Compound	Space group	Method	Calculated difference between the minimum direct gap and the fundamental gap with the optimally tuned hybrid functional [eV]
BaPtO3	P63mc	an optimally tuned hybrid (PBE-based, with a spin-orbit correction)	0.04
Ta₂O₅	Pnma	an optimally tuned hybrid (PBE-based, with a spin-orbit correction)	0.00